Hg2BeSTe2 [P63mc] / PBEsol / Voigt–Reuss–Hill shear modulus: 15.59 GPa / isotropic Young's modulus in the Voigt–Reuss–Hill (VRH) scheme: 42.39 GPa / elastic constant C11: 66.41 GPa / elastic constant C12: 36.54 GPa / elastic constant C13: 36.18 GPa / elastic constant C33: 113.3 GPa
CdHg2ZnTe2S2 [Cm] / Stillinger-Weber (force field) / Voigt–Reuss–Hill shear modulus: 22.17 GPa / isotropic Young's modulus in the Voigt–Reuss–Hill (VRH) scheme: 59.12 GPa / highest Γ-point phonon frequency of the simulation cell: 404.5 cm^-1 / E_mix (ref. CdHg2ZnTe4 and CdHg2ZnS4, both Cm): 37.35 meV/atom / isotropic Poisson ratio (VRH): 0.334 / aggregate compressional wave velocity VP: 3.630 km/s